Within DFT (r2SCAN), IrInBa2O6 (space group C2/m, no. 12) is found to have a Curie temperature of 32 K, a molecular-field ordering temperature of 54 K, a Curie–Weiss temperature of 53 K, a magnon band width of 30 meV, a spin-wave stiffness of 28 meV Å² and an Aex of 0.16 pJ/m.
Within DFT (r2SCAN), Ra2AlCmO5 (space group P21/m, no. 11) is found to have a largest sphere-integrated spin magnetisation of 6.28 Bohr magnetons.